DFT results

When CuVO3 (Cm) is calculated with HSE06 (remark: doubtful: it includes the strain energy of another functional's geometry), the formation energy is -1.76 eV atom⁻¹. When a neutral selenium-on-aluminum antisite in AlAgSe2 (R-3m) (28-atom host supercell, chemical potentials taken from the elemental phases) is calculated with MACE-MPA-0+D3(BJ) (machine-learned potential), the defect formation enthalpy ΔH_f is 3.14 eV. We ran HSE06 on SnScLaSrO6 (R3) and found that its calculated energy band gap is 6.13 eV. We ran HSE06+D3(BJ) on arsenic replacing sulfur (next to 2 Sn and 1 Zr) in Sn2TiZrS8 (P2/m) (substituted fraction x = 1/16) and found that its substitution energy is 2.61 eV.